AlB4N2P3 (space group R3m) | r²SCAN+rVV10 | DOS within ~0.2 eV of EF: 0.124 states/eV per atom
YCuSnS3 (space group P21/m), +3% biaxial strain in the (001) plane, other dimensions held | GGA-PBEsol | E_strained − E_unstrained: 11.29 meV atom⁻¹ | direction-averaged in-plane stress σip (positive for tension): 2.726 GPa
ZrNb4 (space group C2/m) | HSE | atomic volume: 18.8 A^3/atom
MoMn3Se4 (space group P-43m) | rSCAN (remark: doubtful) | net magnetization: 1.38 μB per atom
Mg2RuCu (space group P4/mmm), +3% biaxial strain in the (110) plane | PET-OMat-S (machine-learned potential) | atomic volume: 15.7 A^3/atom
ordered Mg0.5Zn0.5Te (space group Pmn21) | r²SCAN | computed Eg: 2.30 eV
GaAlPSb (space group Pmc21) | PET-OMat-S (machine-learned potential) | Debye temperature ΘD from the average sound velocity: 328.8 K
Cu2HgPbSe2Te2 (space group C2), -2% uniaxial strain along [001] | r²SCAN | atomic volume: 28.1 A^3/atom
Sr2NiPdS4 (space group C2/m) | HSE | computed Eg: 1.62 eV
Sr2SnGeP4 (space group I-4) | GGA-PBEsol | heat of formation: -0.54 eV atom⁻¹
baddeleyite-type TaNO, at 5 GPa | HSE06+BSE | refractive index n at 589 nm with electron-hole interaction: 2.940
AgCu3Al3 (space group R3m) | GGA-PBEsol | atomic volume: 13.9 A^3/atom